First-principles data

Calculations on L11 NiCu (space group R-3m) (-3.6% biaxial strain in the (0001) plane, other dimensions held) with PBEsol yield a ⟨dNN⟩ of 2.388 angstrom, a shortest Ni nearest-neighbour distance of 2.388 angstrom and a maximum distance from Ni to its first-shell neighbors of 2.461 angstrom.
Calculations on ordered PdNiGe0.5Si1.5 (space group Pm, monoclinic) ((001) in-plane biaxial strain of +1%, no out-of-plane cell relaxation) with PBEsol yield a ⟨dNN⟩ of 2.357 angstrom, a shortest Ge nearest-neighbour distance of 2.343 angstrom and a maximum distance from Ge to its first-shell neighbors of 2.542 angstrom.
Calculations on MgZn5O6 (space group C222, orthorhombic) (+3% [001] uniaxial strain, lateral dimensions fixed) with PBEsol yield a ⟨dNN⟩ of 1.992 angstrom, a shortest Mg nearest-neighbour distance of 1.988 angstrom and a maximum distance from Mg to its first-shell neighbors of 1.988 angstrom.
With PBEsol, we obtain for Hf2ZrMoN4 (space group P3m1) (+2.4% shear strain between [1-100] and [0001]) a ⟨dNN⟩ of 2.215 angstrom, a shortest Zr nearest-neighbour distance of 2.296 angstrom and a maximum distance from Zr to its first-shell neighbors of 2.363 angstrom.